Simulation summary

rev-vdW-DF2 run on SiHI2 on (010)-oriented ScSi with a mixed Sc/Si terminating layer (crystal axes chosen so that c < a < b) (remark: some starts fell apart, so it may be short-lived) finished: closest I(ads)–Sc(surf) contact = 2.95 Å, closest Si(ads)–Sc(surf) contact = 2.73 Å, maximum I–Si bond distance in the adsorbate = 2.84 Å, d(Si–H) in the adsorbate = 1.52 Å